Calculated properties

When interstitial C in α-quartz SiO2 (P3221) (charge +1, spin 1/2, about C1 symmetry, nucleus: Si with 3 O at 1.58 Å and 1 C at 1.97 Å, 2.69 Å from the atom with the most spin) is calculated with HSE06 (remark: a lower, rearranged state exists; the isotropic part lacks core polarization), the eigenvalue of A(²⁹Si) closest to zero is -150 MHz, the ²⁹Si A-tensor principal component of second-largest magnitude is -150 MHz and the silicon-29 hyperfine interaction along the principal axis of strongest coupling is -199 MHz.
When gaseous Zn(OSiMe3) (name: (trimethylsiloxo)zinc) is calculated with binary-encounter-Bethe (BEB) theory on Hartree-Fock orbitals with an ωB97M-V threshold (remark: not checked against measurements), the 70 eV total electron ionisation (EI) cross-section is 16.0 Å², the 100 eV total electron ionisation (EI) cross-section is 15.7 Å², the 200 eV total electron ionisation (EI) cross-section is 12.7 Å², the 500 eV total electron ionisation (EI) cross-section is 7.74 Å² and the 1000 eV total electron ionisation (EI) cross-section is 4.80 Å².